First-principles data

| Compound | Case | Functional | Remark | Optical effective mass (undoped host with as many electrons in rigid bands) [m_e] | Unscreened plasma energy (undoped host with as many electrons in rigid bands) [eV] |
|---|---|---|---|---|---|
| BAs:Sn (F-43m, [Sn] = 2.3×10²¹ cm⁻³, 6.25% of the B sublattice) | neutral dopants in a periodic supercell, undoped r2SCAN lattice parameters, without SOC | TASK on r2SCAN geometries | the same calculation in HSE06 missed its lab check | 0.388 | 2.85 |
| Y-substituted cubic SrTiO3 (Pm-3m) ([Y] = 2.1×10²¹ cm⁻³, 12.5% of Sr sites) | neutral dopants in a periodic supercell, undoped r2SCAN lattice parameters, without SOC | TASK on r2SCAN geometries | the same calculation in HSE06 missed its lab check; forms that distort the whole host were lower | 0.803 | 1.90 |